{"formula": "a-Al2O3/β-Ga2O3(-201)", "case": "Al atom (bonded to 3 O at 1.79 to 1.93 Å; 1.7 Å from the defect's centre; 2.5 Å into the amorphous Al2O3 from the interface) at an O vacancy (charge 0; 1.9 Å into the amorphous Al2O3 from the interface) in a stack", "xc": "HSE", "remark": "one small model of the interface; the glass has partly ordered", "ground-state intrinsic atomic orbital charge q_IAO of Al [e]": 0.97}
{"formula": "a-Al2O3/a-InGa3Zn2O8 stack", "case": "Al atom (bonded to 4 O at 1.71 to 1.86 Å; 1.9 Å from the defect's centre; 0.4 Å into the amorphous InGa3Zn2O8 from the interface) at N on O's site with added H (charge +6; 1.6 Å into the amorphous InGa3Zn2O8 from the interface) in a stack", "xc": "HSE", "remark": "one small model of the interface; includes a wider rearrangement of the stack; an unsure alignment", "ground-state intrinsic atomic orbital charge q_IAO of Al [e]": 1.33}